PtLi6S2 (Immm, No. 71) was studied in DFT-PBE, where its magnetic moment per atom equals 0.00 μB/atom. Sn2Mg3LiNa (Ima2, No. 46) was studied in DFT-r2SCAN, where its enthalpy of formation equals -0.29 eV atom⁻¹. TaHfMnO6 (P42nm, No. 102) was studied in DFT-PBE, where its volume equals 11.9 Å^3/atom. Within DFT-r2SCAN, Ca2Be2ZrN4 (P-1) is found to have a crystallographic density Dx of 3.91 g cm⁻³ and an E_coh of 5.51 eV atom⁻¹. MnCoKF7 (P-1, No. 2) was studied in r²SCAN+U, where its theoretical electronic band gap equals 1.48 eV. Ca2NI (P63/mmc, No. 194) was studied in r²SCANh, where its theoretical min. direct gap equals 3.54 eV, its crystallographic density Dx equals 4.04 g cm⁻³ and its decomposition energy ΔEd (compound minus competing phases) equals -71 meV/atom. CoWSi (Imma, No. 74) was studied in DFT-r2SCAN, where its crystallographic density Dx equals 12.53 g cm⁻³, its E_coh equals 6.13 eV atom⁻¹ and its DOS at EF equals 0.46 per eV per atom. Within r²SCAN+rVV10, FeCrO4H2 (Pm, No. 6) is found to have a crystallographic density Dx of 4.51 g cm⁻³, a decomposition energy ΔEd (compound minus competing phases) of 5 meV/atom and an E_coh of 4.82 eV atom⁻¹. A15 CoV3 was studied in DFT-PBEsol, where its crystallographic density Dx equals 7.27 g cm⁻³ and its DOS at EF equals 0.60 per eV per atom. InSnCl3 (P63mc) was studied in DFT-HSE06, where its theoretical min. direct gap equals 3.51 eV. AgCs2Sb (Cmcm, No. 63) was studied in HSEsol, where its volume equals 42.4 Å^3/atom. Within DFT-r2SCAN, LuB4 (P4/mbm) is found to have an enthalpy of formation of -0.60 eV atom⁻¹. Within DFT-r2SCAN, LaRh2Be2 (I4/mmm) is found to have a volume of 15.8 Å^3/atom. Within DFT-HSE06, Ti2CaBaN4 (P4mm, No. 99) is found to have a theoretical min. direct gap of 1.98 eV, a crystallographic density Dx of 4.66 g cm⁻³ and a decomposition energy ΔEd (compound minus competing phases) of 46 meV/atom. uranyl selenite (UO2(SeO3)) (P21/m, No. 11) was studied in r²SCAN+rVV10, where its magnetic moment per atom equals 0.00 μB/atom. Within r²SCANh, HfZnTeO6 (P-31c, No. 163) is found to have a theoretical electronic band gap of 4.64 eV. Hf2MnCu (P4/mmm) (double counting: fixed, kelvin: 600) was studied in PBEsol+DMFT at 600 K with a fixed double counting, paramagnetic, where its DMFT gap in the paramagnetic phase equals 0.0 eV, its m*/m_band (DMFT) equals 1.8, its Sommerfeld coefficient γ per formula unit from DMFT equals 26.6 mJ/(mol K²), its largest dynamically screened local magnetic moment along a single axis in the paramagnetic phase (DMFT) equals 1.3 μ_B and its maximum root-mean-square z component of the instantaneous local moment in DMFT equals 2.31 μ_B. Within DFT-HSE06, Ag2Lu2CaS5 (R3m, No. 160) is found to have a theoretical electronic band gap of 2.44 eV. Within a study of an altermagnet's splitting in HSE06 (with r²SCAN's k-mesh correction), Cu4Cs2ClF11 (Pnn2, No. 34) (remark: from a coarse k-mesh) is found to have a HSE06 mean altermagnetic band splitting of 0.015 eV. TlIr2Te2Cl3 (Cmcm) was studied in r²SCAN+rVV10, where its crystallographic density Dx equals 8.00 g cm⁻³, its decomposition energy ΔEd (compound minus competing phases) equals 71 meV/atom and its E_coh equals 3.94 eV atom⁻¹. Within DD-r²SCANH with spin-orbit coupling, rock-salt silver bromide is found to have a theoretical electronic band gap of 2.54 eV. As measured, it has a band gap of 2.69 eV (single crystal, indirect). Within DFT-r2SCAN, K2P3 (Fmmm, No. 69) is found to have a theoretical min. direct gap of 0.93 eV. Th2Ti2Fe15 (R-3m) was studied in DFT-r2SCAN, where its volume equals 14.5 Å^3/atom. Ra11Sb4Se5 (C2/m) was studied in DFT-r2SCAN, where its enthalpy of formation equals -1.65 eV atom⁻¹. Ga4VTi3 (P4/mmm, No. 123) was studied in DFT-PBE, where its crystallographic density Dx equals 6.43 g cm⁻³, its E_coh equals 4.36 eV atom⁻¹ and its DOS at EF equals 0.70 per eV per atom. Zn2IrRu (P4/mmm, No. 123) was studied in DFT-r2SCAN, where its shear modulus G equals 50 GPa and its elastic modulus (E) equals 138 GPa. ZnMnSb (P21/m, No. 11) was studied in DFT-r2SCAN, where its highest magnetic moment on any atom equals 3.66 μ_B and its magnitude of the spin polarization at the Fermi level equals 0.0 %. Within DFT-r2SCAN, Cd4Pt3Na (P4/mmm, No. 123) is found to have a magnetic moment per atom of 0.00 μB/atom. Within DFT-r2SCAN, Hg3PdBa6 (Immm, No. 71) is found to have an enthalpy of formation of -0.45 eV atom⁻¹. Within DFT-r2SCAN, Cs2CrSnCl6 (I4/mmm) is found to have a magnetic moment per atom of 0.40 μB/atom. Within DFT-r2SCAN, CdCuPd2 (Fm-3m, No. 225) is found to have an enthalpy of formation of -0.29 eV atom⁻¹. Al3LiNa2P4 (P-4m2, No. 115) was studied in DFT-HSE06, where its theoretical electronic band gap equals 0.17 eV.